Simulation summary

Ru5Rh [C2/m] by r2SCAN → length of lattice vector a 14.05 Å, b 2.702 Å, unit cell dimension c 9.746 Å, crystal density 12.45 g/cc, mean NN distance 2.623 Å, β (conventional cell) 118.7 °
InAuCuBi [P3m1, no. 156] by r2SCAN → length of lattice vector a 4.355 Å, unit cell dimension c 5.323 Å, crystal density 11.10 g/cc, mean NN distance 2.692 Å, separation of the closest pair of atoms 2.593 Å
tellurobismuthite (bismuth(III) telluride), Se(Bi), with 12.5% selenium by r2SCAN+rVV10 → length of lattice vector a 4.378 Å, unit cell dimension c 31.14 Å, avg. dopant–NN distance (6 neighbors) 3.254 Å, atomic volume change ΔΩ/Ω_0 -1.462 %
Nb4Ru5Zn [P4/mmm] by r2SCAN → length of lattice vector a 3.155 Å, unit cell dimension c 15.39 Å
Ga2Al3AsSb4 [P1], Te substituting for Sb (site 2 of 4), 1 in 12 by r2SCAN → length of lattice vector a 4.355 Å, b 6.041 Å, unit cell dimension c 11.32 Å, avg. dopant–NN distance (4 neighbors) 2.766 Å, atomic volume change ΔΩ/Ω_0 0.945 %
TiTaMo2Co12 [P-6m2, no. 187] by r2SCAN → length of lattice vector a 5.061 Å, unit cell dimension c 8.130 Å
MgCdHg2Te4 [I-42m, no. 121], Ga(Hg), site fraction 1/8 by r2SCAN → length of lattice vector a 6.570 Å, unit cell dimension c 12.94 Å, avg. dopant–NN distance (4 neighbors) 2.705 Å, atomic volume change ΔΩ/Ω_0 -0.236 %
nickel germanate [Fd-3m, no. 227], Sb(Ni), site fraction 1/8 by r2SCAN → length of lattice vector a 8.381 Å, avg. dopant–NN distance (6 neighbors) 2.240 Å, atomic volume change ΔΩ/Ω_0 5.876 %
La2Ag4InGa3 [P-4m2, no. 115] by r2SCAN → length of lattice vector a 4.476 Å, unit cell dimension c 10.96 Å
Mg2Cd2Se3Te [Cm], Hg substituting for Cd (next to 4 Se), 1 in 8 by r2SCAN → length of lattice vector a 14.47 Å, b 4.368 Å, unit cell dimension c 7.513 Å, avg. dopant–NN distance (4 neighbors) 2.703 Å, atomic volume change ΔΩ/Ω_0 0.160 %
Cd3ZnS3Se [Cm, no. 8] by HSE06 → length of lattice vector a 15.30 Å, b 4.112 Å, unit cell dimension c 7.150 Å, crystal density 4.822 g/cc, mean NN distance 2.469 Å, β (conventional cell) 117.8 °
Si3C [R3, no. 146] by r2SCAN → length of lattice vector a 5.963 Å, unit cell dimension c 17.17 Å